a CdBe$_{2}$S$_{3}$(310) slab (space group No. 36) was studied in r2SCAN, where its E$_{surf}$ equals 0.53 J/m^2.

Within r2SCAN, Ba$_{5}$LaTh$_{25}$P$_{32}$ (space group No. 10) is found to have a shear modulus G of 43 GPa and an elastic modulus (E) of 110 GPa.

AcSi (space group No. 63) was studied in r2SCAN, where its shear modulus G equals 38 GPa and its elastic modulus (E) equals 93 GPa.

NaGdO$_{2}$ (space group No. 141) was studied in r2SCAN, where its E$_{f}$ equals -2.95 eV/atom.

Within r2SCAN, Cs2LaPd5As2 (space group Cmcm) is found to have an E$_{f}$ of -0.70 eV/atom.

Within r2SCAN, the (112) surface of Pt4Au3In (space group P4/mmm) is found to have an E$_{surf}$ of 1.21 J/m^2.

CsGaSe$_{2}$-mC64 (space group No. 15) was studied in HSE06, where its computed bandgap energy equals 2.98 eV.

DyRuSi$_{2}$ (space group No. 57) was studied in r2SCAN (remark: 4f moments left out), where its net magnetization equals 0.00 Bohr magnetons per atom.

Interstitial H in TiCoSb (space group Pnma) was studied in r2SCAN, where its interstitial hydrogen binding energy equals -0.61 eV, its volume occupied by a single inserted H atom equals 2.3 Å³ and its change in the cell's net magnetic moment due to a single hydrogen interstitial equals 0.25 Bohr magnetons.

Within r2SCAN, LiBaMgAlSiN$_{4}$ (space group No. 82) is found to have a shear modulus G of 81 GPa and an elastic modulus (E) of 201 GPa.

Within r2SCAN, a CsSrRu$_{4}$Ge$_{2}$As$_{2}$(001) slab (space group No. 123) (terminated at a different atomic plane) is found to have an E$_{surf}$ of 0.57 J/m^2.

Experimentally, Ni3Si2 (orthorhombic, Cmc21) has a density of 6.75 g/cm³. Ni$_{3}$Si$_{2}$ (space group No. 63) was studied in r2SCAN, where its density equals 6.94 g/cc, its formation energy with respect to competing phases equals 3 meV/atom, its cohesive energy per atom equals 5.16 eV/atom and its electronic DOS g(E$_{F}$) equals 0.29 per eV per atom.